Simulation summary

KYAg10 [P6/mmm, No. 191], [1-100] axis strained by +1.6%, remaining dimensions unchanged / PET-OMAD-S (machine-learned potential) / strain energy 1.768 meV per atom / uniaxial stress (tension positive) 1.723 GPa
tungsten(VI) oxide [Cmcm, No. 63], +3% shear, axes [001] and [100] / MACE-MPA-0 (machine-learned potential) / lowest ω_opt(Γ) (< 0 if imaginary) -52.47 1/cm
FePtNi6 [Fm-3m, No. 225] / LDA (remark: doubtful: it includes the strain energy of another functional's geometry) / formation energy -0.04 eV atom⁻¹
Mn3Sn [P63/mmc], spins alternating (0001) planes / AM05 / magnetization M 0.00 Bohr magnetons per atom
GaTaCGe [R3m, No. 160] / revPBE (remark: doubtful: it includes the strain energy of another functional's geometry) / formation energy 0.53 eV atom⁻¹
Cd2PI [R3m, No. 160], +0.75% isotropic strain within the (0001) plane / PBE+D3(BJ) / strain energy 1.124 meV per atom / half-trace of the in-plane stress tensor (compression negative) 0.731 GPa
Sr2Bi2Se5 [P-3m1, No. 164] / rev-vdW-DF2 / CBM effective mass 0.19 m0
ordered Ga0.5Al0.5Sb [P3m1, No. 156] / PW91 / stiffness matrix element C44 21.93 GPa / Poisson's ratio (Hill) 0.250 / Vickers hardness predicted by an empirical model 4.232 GPa / isotropic aggregate V_P 4.250 km s⁻¹ / polycrystalline shear wave velocity 2.454 km s⁻¹ / Debye temperature (elastic) 260.0 K; vs expt.: Ga0.5Al0.5Sb (alloy, F-43m): Knoop hardness = 335 kgf/mm² (polycrystal)
La2GeBr2 [R-3m, No. 166] / r²SCAN+D3(BJ) / VRH shear modulus G 14.92 GPa / isotropic Young's modulus in the Voigt–Reuss–Hill (VRH) scheme 37.26 GPa / stiffness matrix element C11 71.31 GPa / stiffness matrix element C12 20.24 GPa / stiffness matrix element C13 11.87 GPa
Cr2MnSb3 [P-3m1, No. 164] / SevenNet-0 (machine-learned potential) / VRH shear modulus G 34.22 GPa / isotropic Young's modulus in the Voigt–Reuss–Hill (VRH) scheme 89.20 GPa / stiffness matrix element C11 112.5 GPa / stiffness matrix element C12 65.20 GPa / stiffness matrix element C13 57.59 GPa / stiffness matrix element C33 98.09 GPa
InGa2BN4 [P3m1, No. 156] / r2SCAN / unit-cell edge length a 3.137 Å / lattice parameter c 10.36 Å / ρ_calc 6.039 g/cm3 / average nearest-neighbor distance 1.822 Å
MnBi2P2I2 [R-3m, No. 166], -1% isotropic strain within the (0001) plane / rev-vdW-DF2 (remark: doubtful) / D(E) averaged from about 0.2 eV below to about 0.2 eV above E_F 0.172 states/eV per atom / spin polarization P close to the Fermi level -11.06 %
Fe6GaSn [P4/mmm, No. 123], pressurized to 10 GPa / PBEsol / D(E) averaged from about 0.2 eV below to about 0.2 eV above E_F 0.571 states/eV per atom / spin polarization P close to the Fermi level -58.74 % / maximum atom-resolved spin moment 2.289 Bohr magnetons
HfSnO4 [P-3m1, No. 164], -2% isotropic strain within the (0001) plane / PBE+D3(BJ) / calculated bandgap energy 2.58 eV
ordered NiGe0.125Si0.875 [Cm, No. 8], +1.6% isotropic strain within the (001) plane / GFN1-xTB (tight binding) (remark: doubtful: it relaxed to a cell whose proportions differ from the given one's by over 8%) / atomic volume 14.1 Å3/atom
MgAl2 [Fd-3m, No. 227], +0.75% isotropic strain within the (001) plane / SCAN / atomic volume 18.7 Å3/atom